Calculations on a (0 1 0)-oriented ScBO3 surface (C2/c) with DFT-r2SCAN yield an ionization energy of 7.07 eV.
With r²SCAN+rVV10, we obtain for CoNiGeAs (Pmn21) a heat of formation of -0.24 eV/atom.
With DFT-r2SCAN, we obtain for a (0 0 1)-oriented scheelite ZrGeO4 surface a surface energy γ of 1.14 J/m^2.
Calculations on Mo2Bi6O15 (P1) with r²SCAN+rVV10 yield a cell volume per atom of 15.2 Å3/atom.
With DFT-r2SCAN, we obtain for ZrSiSe (I4/mmm) a bulk modulus of 48 GPa. In the lab, ZrSiSe (tetragonal P4/nmm) shows a bulk modulus of 80 GPa (298 K, Birch-Murnaghan fit, B0' = 16, high-pressure synchrotron XRD).
Calculations on Ru2ScSb (Fm-3m) with r²SCAN+rVV10 yield a cell volume per atom of 15.8 Å3/atom.
With DFT-r2SCAN, we obtain for a (0 1 0)-oriented HfPb3O8 surface (P2/c) (on: anion) a ΔE_H* (anion site) of -2.02 eV.
Calculations on LuGe2 (Cmcm) with DFT-r2SCAN yield a total magnetic moment per atom of 0.00 μB per atom.
With r²SCAN+rVV10, we obtain for a (1 1 0)-oriented K2NiF4-type CdRb2Cl4 surface a surface energy γ of 0.28 J/m^2.
With DFT-r2SCAN, we obtain for Re26Ta27 (Pm-3m) (spin-unpolarized) a cell volume per atom of 16.4 Å3/atom.
Calculations on a (2 2 1)-oriented TcTa2B2 surface (Pnnm) with RPBE yield a DFT-RPBE adsorption energy E_ads of N of -1.99 eV.
Calculations on GdCa6NaF16 (Cm) with DFT-r2SCAN yield a cell volume per atom of 12.5 Å3/atom.
With r²SCANh, we obtain for CuBaO2 (P42/mmc) a cell volume per atom of 15.0 Å3/atom.
Calculations on Au3KS2 (P-3m1) with DD-RSH-CAM with spin-orbit coupling yield a calculated energy band gap of 2.79 eV.
With DFT-r2SCAN, we obtain for Sn3Ni5Li (P6322) a cell volume per atom of 13.9 Å3/atom.
Calculations on a (0 1 0)-oriented Y5As4Te surface (Immm) with r²SCAN+rVV10 yield a WF of 3.41 eV.
Calculations on a (0 0 1)-oriented ZrHfC surface (Imma) with DFT-r2SCAN yield a surface energy γ of 1.94 J/m^2.
Calculations on the (133) surface of RbLa4InTe4 (C2/m) with r²SCAN+rVV10 yield a surface energy γ of 0.54 J/m^2.
With DFT-r2SCAN, we obtain for a (0001)-oriented Ga4Ni3 surface (R-3m) (spin-unpolarized) a surface energy γ of 1.39 J/m^2.
With DFT-r2SCAN, we obtain for Mn7RbGe2 (Cmcm) a maximum local magnetic moment of 3.84 Bohr magnetons, a μ_0M of 0.20 T and an absolute spin polarisation at the Fermi level of 6 %.
With a fit to the RPA's screening (on r²SCAN's bands), we obtain for Li3Ta8Ir8Al3Sn5 (Pmm2) a screening parameter of 1.40 Å⁻¹.
Calculations on a (10-11)-oriented Ta2Ni2Mg2O9 surface (P-3c1) with r²SCAN+U yield a surface energy γ of 1.31 J/m^2.
With the study of doping limits (r²SCAN+rVV10, against HSE06's band edges), we obtain for LuInSe2 (R-3m) a p-type doping limit above the VBM of -0.69 eV and an n-type pinning energy below the CBM of 0.95 eV.
Calculations on MgRaSi (P4/nmm) with DFT-r2SCAN yield an elastic shear modulus of 23 GPa and a Young's modulus E of 56 GPa.